monoclinic Au4Y4SiGe3 in Cm by r2SCAN -> isotropic shear modulus μ (Hill approximation) 46.51 GPa, Hill Young's modulus EH 120.4 GPa, mixing energy relative to YAuSi and YAuGe in the P63mc structure 3.501 meV atom⁻¹, isotropic Poisson ratio (VRH) 0.294, polycrystalline longitudinal sound velocity 4.157 km s⁻¹, speed of sound (shear waves, polycrystal) 2.244 km s⁻¹
SrNiCu2Ga4 in R-3m, (10-10) surface, 5.9 Å film by LDA -> work function 4.2 eV
monoclinic Ni3TiSi8 in C2/m, substitutional Al on the Si site (Al_{Si}) (site 2 of 4), 1 out of 24 by r2SCAN+SOC -> density of electronic states g(E) within roughly 0.4 eV on either side of the Fermi level 0.325 states/eV per atom
rhombohedral Ta2Ba3O8 in R-3m, substitutional Zr on the Ta site (Zr_{Ta}), 1 out of 4 by r2SCAN+D3(BJ) -> total spin moment ms of the cell 1 μ_B, max. atomic spin moment ms 0.228 μ_B
tetragonal Ni3Pt2Co3 in P-4m2, neutral Pt antisite on the Ni site (Pt_{Ni}) (next to 4 Co, 4 Ni and 4 Pt), 32-site supercell by r2SCAN -> density of electronic states g(E) within roughly 0.4 eV on either side of the Fermi level 0.800 states/eV per atom, spin polarisation of the electronic states near the Fermi level -65.55 %, total spin moment ms of the cell 36.47 μ_B, max. atomic spin moment ms 2.146 μ_B
tetragonal CeKSe4 in P4/nbm by PET-OMat-S (machine-learned potential) -> volume 29 A^3/atom
rock-salt TaC, neutral C monovacancy (V_{C}), 32-site supercell by r2SCAN -> mean outward relaxation of the nearest neighbours around the defect 0.022 Å, greatest distance moved by any host atom 0.022 Å
hexagonal In4Se3S in P63mc, substitutional As on the S site (As_{S}), 1 out of 6 by r2SCAN+D4 (remark: doubtful) -> total spin moment ms of the cell 0.125 μ_B, max. atomic spin moment ms 0.041 μ_B
(11-20)-oriented rhombohedral Al2In3P3Sb2 surface in R3m, slab thickness = 4.2 Å by HSEsol -> calculated VBM–CBM gap 2.2 eV
orthorhombic Ti5Ge2Si in Fmmm, neutral Ti antisite on the Ge site (Ti_{Ge}), pure-element reservoirs, 32-atom supercell by PBEsol -> formation energy E_f 2.3 eV
trigonal Al3Rh2 in P-3m1, neutral interstitial Rh (Rh_{i}), 30-site supercell by HSE06 -> density of electronic states g(E) within roughly 0.4 eV on either side of the Fermi level 0.305 states/eV per atom
trigonal Sn3Ge2Si3 in P3m1, neutral Si monovacancy (V_{Si}) (site 3 of 3), 32-site supercell by r2SCAN+SOC -> calculated energy of the lowest unoccupied state relative to the highest occupied state 0.000 eV
HfW2RuO8 in Cmm2, Cl substituting for O (site 1 of 4), 1 in 16 by AM05 -> density of electronic states g(E) within roughly 0.4 eV on either side of the Fermi level 0.378 states/eV per atom
trigonal NbZr2Hf2S10 in P-3m1, neutral interstitial Nb (Nb_{i}), 45-site supercell by HSEsol -> density of electronic states g(E) within roughly 0.4 eV on either side of the Fermi level 0.302 states/eV per atom
SnGeSe4, substitutional Bi on the Sn site (Bi_{Sn}) in a sheet, 1 out of 4 by PBEsol (remark: doubtful) -> ΔE_sub 0.8 eV
(110)-oriented inverse Heusler AlCoFe2 surface, slab thickness = 4.0 Å by optB88-vdW -> density of electronic states g(E) within roughly 0.2 eV on either side of the Fermi level 0.985 states/eV per atom, spin polarisation of the electronic states near the Fermi level -42.91 %, max. atomic spin moment ms 2.434 μ_B